First-principles data

With r2SCAN, we obtain for Ti2MnFeRuCu in P4/mmm a volume of 13.8 Å³/atom.